[r²SCAN] InGa4P2As3 in Imm2, -1% uniaxial strain along [010]: volume = 23 Å³/atom
[SCAN] calcium tungstate (CaWO₄) in No. 88: calculated smallest direct gap = 4.479 eV
[vdW-DF2] intermetallic Sc₂HfZr₂Co₂ in No. 1, ε_[100] = +2%, uniaxial (remark: doubtful: the average over energy may be far from the value at the Fermi level itself, and can even change the other way): density of states within about 0.4 eV of the Fermi level = 1.181 states/eV per atom
[DFT-LDA] PuZn2 in Fd-3m: density of states within about 0.2 eV of the Fermi level = 1.780 states/eV per atom, spin polarisation near the Fermi level = 75.77 %, shear modulus (Hill average) = 33.41 GPa, Young's modulus (Hill average) = 89.35 GPa, elastic constant C11 = 169.1 GPa, elastic constant C12 = 52.64 GPa